formula; symmetry; method; result; measured
In₂Hg₂Sr; #139; r²SCAN; "density ρ 8.75 g/cm^3; ΔE vs. competing phases -9 meV atom⁻¹; energy of cohesion 1.93 eV per atom; electronic density of states at the Fermi level N(EF) 0.38 per eV per atom"; -
In₂Tl₃Cl₇; #2; optB86b-vdW; "density ρ 5.15 g/cm^3; ΔE vs. competing phases 71 meV atom⁻¹"; -
PtNiS₂; #53; r²SCAN; "density ρ 7.70 g/cm^3; energy of cohesion 4.55 eV per atom"; -
V₂La₂C₃; #12; r²SCAN; "density ρ 6.16 g/cm^3; ΔE vs. competing phases 38 meV atom⁻¹; energy of cohesion 6.15 eV per atom; electronic density of states at the Fermi level N(EF) 0.56 per eV per atom"; -
CdLi₂Ge; #216; PBEsol; "density ρ 5.04 g/cm^3; electronic density of states at the Fermi level N(EF) 0.06 per eV per atom"; -
Li2VO3; C2/m; r²SCAN; "density ρ 3.68 g/cm^3; ΔE vs. competing phases 45 meV atom⁻¹; energy of cohesion 5.24 eV per atom"; -
GaTeCl; #58; r2SCAN+rVV10; "density ρ 4.49 g/cm^3; ΔE vs. competing phases -53 meV atom⁻¹; energy of cohesion 3.16 eV per atom"; GaTeCl (phase not stated): density = 4.17 g/cm³
arsenopyrite-type RuSbTe; P21/c; r²SCAN; "density ρ 8.69 g/cm^3; ΔE vs. competing phases -19 meV atom⁻¹; energy of cohesion 4.06 eV per atom"; density = 8.87 g/cm³ (arsenopyrite type, 298 K, X-ray density)